Within r2SCAN meta-GGA, the (110) facet of Li2CaBr4 (space group #12) (4.0 Å film) is found to have an ionization potential of 7.20 eV. Within r²SCAN+D3(BJ), the (010) surface of YHOSe (space group P21/m) (13.8 Å film) is found to have an ionization potential of 5.05 eV. The As_Se defect (next to 1 Mo and 2 Re) in a sheet of TaMoReSe6 (1 in 18) was studied in r2SCAN meta-GGA (remark: doubtful), where its ionization potential equals 5.48 eV. Within r2SCAN meta-GGA, the (11-20) surface of RbNaHgF6 (space group P312) (8.8 Å film) is found to have an ionization potential of 7.93 eV. Within r²SCAN+D4, the (110) facet of rutile magnesium difluoride (space group #136) (16.4 Å film) is found to have an ionization potential of 9.29 eV. Within HSE12s, the (001) facet of BaH4O2Br2 (space group #15) (11.4 Å film) is found to have an ionization potential of 7.32 eV. The Co_Mn defect in a sheet of Ca2MnI6 (1 in 4) was studied in r²SCAN+rVV10, where its ionization potential equals 6.49 eV. Within HSE06 hybrid DFT, the (100) facet of MgAg2SiS4 (space group #121) (8.2 Å film) is found to have an ionization potential of 6.27 eV. Within rVV10, a sheet of InSb5Se4Te5 (space group Cm) (2 layers) (remark: doubtful) is found to have an ionization potential of 5.02 eV. The (010) facet of Ba2CN2I2 (space group #12) (11.9 Å film) was studied in vdW-DF2 (remark: doubtful: the cells may differ in a second way, such as a distortion that only some of them made, so their differences needn't come from the stated change), where its ionization potential equals 5.25 eV. Within r2SCAN meta-GGA, the (0001) surface of hexagonal Gd2O3 (space group P-3m1) (11.7 Å film) is found to have an ionization potential of 6.14 eV. Within DFT (PBEsol), the (010) facet of SnSi6C (space group #8) (7.3 Å film) is found to have an ionization potential of 4.58 eV.